Task: estimate the DD-PBE0 on HSE06 geometries result for substitutional Sc on the Hf site neighboring substitutional Mg on the Hf site in monoclinic hafnium dioxide [P2₁/c, #14] (charge 0, spin 1/2, about C1 symmetry, nucleus: Hf with 7 O at 2.03 to 2.30 Å, 2.3 Å from the atom with the most spin).
Answer: Voronoi spin population of the atom -0.001 electrons

Task: estimate the r2SCAN on HSE06 geometries result for interstitial N neighboring substitutional Cl on the C site in 4H-silicon carbide (4H polytype, charge -1, spin 1/2, on the hexagonal site of C, about Cs symmetry, nucleus: C with 4 Si at 1.88 to 1.89 Å, 3.54 Å from the atom with the most spin, mean of 2 alike).
Answer: Voronoi spin population of the atom 0.005 electrons